{"compound": "gas-phase reaction Al(OAc)3 → Al(OAc)2 + OAc", "method": "a collision-limit estimate on r²SCAN-D4//PBE0-D3(BJ)", "remark": "not checked against measurements", "log10 of the upper limit to the high-pressure-limit rate constant (s⁻¹) at 200 °C": -39.1, "log10 of the upper limit to the high-pressure-limit rate constant (s⁻¹) at 300 °C": -28.7, "log10 of the upper limit to the high-pressure-limit rate constant (s⁻¹) at 400 °C": -21.3}
{"compound": "gas-phase reaction AlMe2(Me-amd) → AlMe2 + Me-amd", "system": "Me-amd: N,N'-dimethylacetamidinato", "method": "a collision-limit estimate on CCSD(T)//PBE0-D3(BJ)", "remark": "not checked against measurements; the program warned about an electronic state", "log10 of the upper limit to the high-pressure-limit rate constant (s⁻¹) at 200 °C": -35.3, "log10 of the upper limit to the high-pressure-limit rate constant (s⁻¹) at 300 °C": -25.6, "log10 of the upper limit to the high-pressure-limit rate constant (s⁻¹) at 400 °C": -18.8}
{"compound": "the gas-phase reaction Cu(NH2) → Cu + NH2", "method": "a collision-limit estimate on CCSD(T)//PBE0-D3(BJ)", "remark": "not checked against measurements; the program warned about an electronic state", "log10 of the upper limit to the high-pressure-limit rate constant (s⁻¹) at 200 °C": -13.1, "log10 of the upper limit to the high-pressure-limit rate constant (s⁻¹) at 300 °C": -8.1, "log10 of the upper limit to the high-pressure-limit rate constant (s⁻¹) at 400 °C": -4.5}
{"compound": "gas-phase reaction Pd(C5Me5)2 → Pd(C5Me5) + C5Me5", "method": "a collision-limit estimate on r²SCAN-D4//PBE0-D3(BJ)", "remark": "not checked against measurements; a ground state's spin is unsure", "log10 of the upper limit to the high-pressure-limit rate constant (s⁻¹) at 200 °C": -7.5, "log10 of the upper limit to the high-pressure-limit rate constant (s⁻¹) at 300 °C": -2.5, "log10 of the upper limit to the high-pressure-limit rate constant (s⁻¹) at 400 °C": 1.0}